Simulation summary

Crystal	Space group	Case	Theory	Remark	Result	measured
trigonal AgAlCu	P3m1	-	GGA-PBEsol	-	second-order elastic constant C13 79.43 GPa; second-order elastic constant C33 218.7 GPa; second-order elastic constant C44 36.51 GPa; Drude ħω_p (rms average over x, y and z) 7.624 eV; bare in-plane plasma frequency ω_p,ab 7.357 eV; intraband plasma energy for polarisation parallel to the c axis 8.131 eV	-
L12 Ni3Sn	Pm-3m	-	GGA-PBEsol	-	polycrystalline Poisson's ratio ν (Hill average) 0.297; longitudinal sound velocity v_l (polycrystalline) 5.586 km/s; shear sound speed (polycrystalline) 3.000 km/s; θ_D^el 430.4 K	-
ZrTaSi	Ima2	-	MACE-MPA-0 (machine-learned potential)	-	volume per atom 17.7 Å3/atom	-
2H-tin disulfide	P-3m1	(0001) in-plane biaxial strain of +0.5%	PET-OMat-S+D3(BJ) (machine-learned potential)	-	lowest q = 0 optical phonon frequency ν_opt (minus sign if imaginary) 198.2 cm-1	-
α-Ti	P63/mmc	+1.5% biaxial strain in the (0001) plane	GGA-PBEsol	-	a-axis length 2.945 Å; c-axis lattice parameter 4.532 Å; crystal density 4.671 g/cm3; avg. NN distance r_NN 2.833 Å; shortest bond length from Ti to its first coordination sphere 2.833 Å; largest Ti–ligand distance in the first coordination shell 2.945 Å	unstrained Ti (A3 (hcp), P63/mmc): a = 2.95, c = 4.688 Å; unstrained Ti (α, hcp, P63/mmc): density = 4.51 g/cm³ (293 K)
sphalerite-type cadmium selenide	-	(001) in-plane biaxial strain of -0.5%	GLLB-SC	-	orientationally averaged effective hole mass (harmonic average) 0.238 mₑ	unstrained CdSe (P63mc): hole mass = 0.6 m_e
Al2PSb	P-4m2	-2% uniaxial strain along [100]	PBEsol0	-	calculated electronic band gap 1.65 eV	-
CaCu5	P6/mmm	on the lattice of CaPd5	GGA-PBEsol	-	avg. NN distance r_NN 2.709 Å; average first-shell bond length around the Cu site 2.654 Å	-
trigonal As2CaMg2	P-3m1	at 1 gigapascals	GGA-PBEsol	-	long-wavelength index of refraction (isotropic average) 3.023	-
silver subfluoride (Ag2F)	P-3m1	-	RPBE	-	ρλ figure of merit for c-axis transport 106.8 10⁻¹⁶ Ω m²	-
orthorhombic ordered Si0.5Ge0.25Sn0.25	Pmm2	-	r²SCAN	-	volume per atom 24.1 Å3/atom	-
CaAl2S4	I-4	-	PET-OMat-S (machine-learned potential)	doubtful: it relaxed to a cell whose proportions differ from the given one's by over 8%	second-order elastic constant C44 19.90 GPa; polycrystalline Poisson's ratio ν (Hill average) 0.290; longitudinal sound velocity v_l (polycrystalline) 4.421 km/s; shear sound speed (polycrystalline) 2.404 km/s; θ_D^el 276.8 K	-